Simulation summary

Within DFT-r2SCAN, Ba2HgP2 (space group Cmc21, no. 36) is found to have a volume of 31.1 Å³/atom.
CGe (space group P-4m2, no. 115) was studied in DFT-r2SCAN, where its volume equals 12.5 Å³/atom.
Within DFT (LDA), Ge2N2O (space group Imm2, no. 44) is found to have an electron effective mass of 0.36 m_e.
Within DFT-PBEsol, Au3TaTe4 (space group P-42m, no. 111) (-1% biaxial strain in the (001) plane) is found to have a volume of 26.8 Å³/atom.
Cs2F6RhTl (space group Fm-3m, no. 225) was studied in DD-r2SCANH, where its onset of strong absorption (10 per μm) equals 7.549 eV, its reflectance at 589 nm equals 5.347 %, its refractive index at 589 nm equals 1.602, its extinction coefficient at 589 nm equals 0.000, its refractive index at 193 nm equals 1.840 and its extinction coefficient at 193 nm equals 0.007.
AlCuMg2Se4 (space group I-4, no. 82) (at 6 GPa) was studied in GLLB-SC, where its electron effective mass equals 0.21 m_e.
Cd3Mg5 (space group Cmmm, no. 65) was studied in DFT-PBEsol, where its volume equals 21.0 Å³/atom.
Within DFT (LDA), MoTa2Ti (space group F-43m, no. 216) (remark: doubtful: it includes the strain energy of another functional's geometry) is found to have an energy relative to the Immm structure of 49.94 meV/atom.
LuScSb (space group I4/mmm) was studied in PET-OMat-S (machine-learned potential), where its bulk modulus equals 70 GPa.
GaHfSb2Zr5 (space group Amm2, no. 38) (-3% biaxial strain in the (001) plane) was studied in PET-OMAD-S (machine-learned potential), where its volume equals 20.6 Å³/atom.
Within DFT-r2SCAN, BiCa2O6Ta (space group C2/m, no. 12) is found to have a formation energy of -2.77 eV/atom.
Within mBJ, Hg3Pb3S2Se4 (space group Cm, no. 8) is found to have an electron effective mass of 0.41 m_e.
BeSe4Zn3 (space group P-43m, no. 215) (+1.5% uniaxial strain along [001]) was studied in MS-B86bl, where its hole mass (harmonic mean over directions) equals 0.356 m_e, its energy relative to the unstrained cell equals 1.397 meV/atom and its uniaxial stress, positive in tension equals 1.348 GPa.
CO2 (space group P42/mnm) (at 6 GPa) was studied in DFT-HSE06, where its calculated band gap equals 8.47 eV.
Within DFT-PBEsol, Cd2Cs2Cu2SSe3 (space group Cm, no. 8) is found to have a hole mass (harmonic mean over directions) of 1.063 m_e.
SSe3Zn4 (space group Pc, no. 7) was studied in DFT (LDA) (remark: doubtful: it includes the strain energy of another functional's geometry), where its energy relative to the Pmn21 order equals 2.172 meV/atom.